Simulation summary

At the r²SCAN level, the (10-11) surface of LaGeSbO6 [P312, trigonal] shows a specific surface energy of 1.08 J/m^2.